DFT results

We ran DD-PBE0 on HSE06 geometries on N on P's site next to S on P's site in zinc-blende GaP (F-43m) (charge 0, spin 1/2, about Cs symmetry, nucleus: Ga with 1 N at 2.03 Å and 3 P at 2.37 to 2.40 Å, 3.33 Å from the atom with the most spin) (remark: this charge is never the stable one) and found that its local spin population from Voronoi analysis is 0.049 electrons.
When rocksalt-structured AlN with 12.5% of its cation sites taken by Mg and 4.17% by W (stress-free, Al40Mg6W2N48 SQS supercell, one configuration) is calculated with r2SCAN+rVV10, the Bader charge of Al (average) is 2.54 e, the Bader charge of Mg (average) is 1.72 e, the Bader charge of W (average) is 2.67 e and the Bader charge of N (average) is -2.44 e.
When the etch step (*C)3Si• + NF3(g) → (*C)3SiF + NF2(g) (the dangling bond taking F from NF3) on 4H-SiC(0001), with one H on each top Si atom (0.98 nm² cell) is calculated with HSE06-D3(BJ)//r2SCAN+rVV10 with a ωB97M-V cluster correction (remark: r2SCAN+rVV10 missed its lab check on barriers; on the hexagonally stacked one of this polytype's two terraces; semilocal DFT tends to lower or remove radicals' barriers), the reaction barrier measured from the adsorbed initial state is 0.28 eV, the saddle-point energy relative to the separated-reactant asymptote is 0.17 eV, the reverse activation barrier measured from an intermediate state is 4.55 eV and the effective activation energy E_a,eff (largest rise from any state to any subsequent state, desorption included) is 0.28 eV.
We ran HSE06 on r2SCAN geometries on an O atom (bonded to 3 In and 1 Ga; to 2 In and 1 Ga without the defect; 3.56 Å from the defect) at an O vacancy holding one H (charge -1; as H on metal; the missing O was bonded to 1 In, 1 Ga and 2 Zn; nearest metals Ga at 1.7 Å, Zn at 1.9 Å, In at 2.1 Å, Zn at 2.2 Å and Zn at 3.4 Å) in a-InGaZnO4 model prepared by cooling at 270 K/ps (remark: such values missed their lab check; a learned potential made the glass; metals trap two of the electrons, and in HSE06 such forms are almost never as stable as charge +1) and found that its ¹⁷O quadrupolar coupling constant C_Q is 3.29 MHz.
We ran r2SCAN+rVV10 on pyridine adsorbed on bare diamond(100), with symmetric dimers (2×1) (coverage 0.99 per nm², intact) and found that its shortest interfacial C–C bond (adsorbate–surface) is 1.55 Å, its largest change in carbon-carbon bond length on adsorption is 0.183 Å and its largest adsorption-induced change in C-N bond length is 0.120 Å.
When Cr at the bcc Mo Σ13 (431)[-111] symmetric tilt boundary (area per solute atom of 1.01 nm²) is calculated with RPBE (remark: the same calculation in r2SCAN missed its lab check), the impurity segregation energy from substitutional solution in bulk molybdenum, energetically most favourable site (negative if bound) is -0.45 eV.
When SiH2Cl adsorbed on Ni-terminated δ-Ni2Si(100) (axes b < a < c) precovered with 5.7 CO per nm² (1.05 nm² cell) is calculated with RPBE//rev-vdW-DF2 (remark: the same calculation in rev-vdW-DF2 missed its lab check on clean surfaces; the layer rearranges into a higher form than its reference, and a lower one may exist), the formation energy relative to SiH4(g), HCl(g) and H2(g) is -1.04 eV and the E_ads − E_ads(clean surface), positive if weaker is 0.90 eV.
When As vacancy close to the In0.5Ga0.5As(110)/Al2O3 interface (9.1 Å into the In0.5Ga0.5As from interface 2, the lower (110) face of In0.5Ga0.5As against Al2O3, site bonded to 2 Ga + 2 In) is calculated with TASK (remark: one site in one model; shallow levels aren't counted), the energetically favoured charge state with E_F at the top of the In0.5Ga0.5As valence band is 1 e and the q (E_F at In0.5Ga0.5As CBM) is -1 e.
When a Ga atom (neighbours O at 1.82, 1.84, 1.87 and 1.93 Å; nearest metal Ga at 3.03 Å; 3.8 Å from the defect) at an O vacancy holding one H (charge 0; as H on metal; the missing O was bonded to 3 Ga; nearest metals Ga at 1.8 Å, Ga at 1.9 Å, Ga at 2.5 Å, Ga at 3.0 Å and Zn at 3.0 Å) in amorphous Ga-Zn oxide (Ga:Zn = 5:1) is calculated with r²SCAN (remark: a learned potential made the glass; this form is never the stable one in HSE06), the s-projected atomic spin population (PAW sphere) is -0.002 electrons, the n_p↑ − n_p↓ within the atomic PAW sphere is -0.001 electrons and the d-orbital spin population in the atom's PAW sphere is 0.001 electrons.
When a parallel-stacked MgBr2 (top)/ZrSe2 (bottom) bilayer in the AbC BcA configuration (site letters run upward, cations lowercase and anions uppercase, layers constrained to equal in-plane lattice constants) is calculated with LDA (remark: not checked against measurements), the theoretical band gap is 0.30 eV.
We ran HSE06 ΔSCF on r2SCAN geometries on an Ag_Zn-Li_i pair in ZnO (charge 0, atom: O with 3 Zn at 1.92 to 1.94 Å and 1 Ag at 2.16 Å, 2.2 Å from the defect) (remark: such values missed their lab check) and found that its O 1s XPS chemical shift relative to the defect-free host is -0.57 eV.
When a Sn_Si-Ni_i pair in Si (charge +1, spin 1/2, about Cs symmetry, nucleus: Si with 3 Si at 2.34 to 2.36 Å, 1 Ni at 2.38 Å and 1 Sn at 2.66 Å, 2.38 Å from the atom with the most spin, mean of 2 alike) is calculated with DD-PBE0 on HSE06 geometries (remark: sensitive to the k-mesh), the local spin population from Voronoi analysis is 0.034 electrons.
When InGaZnO4:Sc (R3m, 11.1% substitution on the Zn site, [Sc] = 1.4×10²¹ cm⁻³) (layered Ga/Zn ordering, periodically repeated neutral impurities, r2SCAN lattice of the pure host crystal, spin-orbit coupling not included) is calculated with LAK on r2SCAN geometries (remark: the same calculation in HSE06 missed its lab check), the m_opt,∥c (undoped host, RBA, matched electron concentration) is 0.518 m_0 and the optical effective mass for E ⊥ c (pure host, rigid bands, equal electron count) is 0.444 m_0.
We ran HSE06 on r2SCAN+rVV10 geometries on wz-GaN:Mg,Mo with 6.25% Mg and 2.08% Mo as percentages of all cation sites (zero stress, single Ga44Mg3MoN48 SQS, homogeneous polarization switching via the nonpolar h-BN-like phase) (remark: not checked against measurements) and found that its ferroelectric switching barrier is 414.9 meV per formula unit.
When an O atom (bonded to 2 In and 1 Ga; to 1 In, 1 Ga and 1 Zn without the defect; 1.93 Å from the defect) at an O vacancy (charge +2; the missing O was bonded to 1 In and 2 Ga; nearest metals In at 1.8 Å, Ga at 2.2 Å, Ga at 2.5 Å, In at 3.2 Å and Ga at 3.5 Å) in amorphous 1:4:1 indium-gallium-zinc oxide is calculated with r²SCAN (remark: not checked against measurements; a learned potential made the glass; includes a lasting rearrangement of the glass; without the cell's charged background, about 0.2 eV higher per unit of positive charge; with the core hole its sign may differ), the O 1s BE shift (initial state only) vs. mean O BE of the defect-free film is -0.04 eV and the initial-state chemical shift of the O 1s XPS binding energy from the same atom's defect-free value is 0.26 eV.
When La_Ga in GaN (q = +1, S = 1/2, n_def = 1 × 10²⁰ cm⁻³, no scattering by free electrons or holes) is calculated with HSE06 (partly with r2SCAN force constants) + T-matrix and Boltzmann transport (remark: the same calculation in r2SCAN missed its lab check on dopants that give free carriers; the defect's scattering is probably a little low; leaves out scattering by the defect's spin or reorientation; rough, as its electronic state depends on the k-points), the mean defect scattering rate of 1 THz phonons is 0.80 ns⁻¹, the mean defect scattering rate of 1.5 THz phonons is 15 ns⁻¹, the mean defect scattering rate of 2 THz phonons is 160 ns⁻¹, the mean defect scattering rate of 3 THz phonons is 120 ns⁻¹, the mean defect scattering rate of 4 THz phonons is 60 ns⁻¹ and the mean defect scattering rate of 6 THz phonons is 67 ns⁻¹.